Calculated properties

At the r²SCAN level, FrAgCuPo2 in I-4m2 (remark: without LO-TO splitting) shows a top optical phonon of 129 cm-1.
At the PET-OMAD-S (machine-learned potential) level, InScB2N4 in I-42m (remark: without LO-TO splitting) shows a top optical phonon of 858 cm-1.
At the PET-OMat-S (machine-learned potential) level, AlPO4 (aluminum phosphate) in P21 ((001) plane strained biaxially by +1.2%) (remark: without LO-TO splitting) shows a top optical phonon of 1239 cm-1.
According to HSE, MgZrIrCo in F-43m ((110) biaxial strain, ε_∥ = +3%, ε_⊥ = 0) (remark: without LO-TO splitting) has a top optical phonon of 302 cm-1.